| Crystal | Space group | Functional | Mean clamped-ion dielectric constant | Directionally averaged long-wavelength refractive index | Birefringence (n_e − n_o) |
|---|---|---|---|---|---|
| rhombohedral SrAlGaB₂O₇ | R3, rhombohedral | GGA-PBEsol | 2.591 | 1.610 | -0.067 |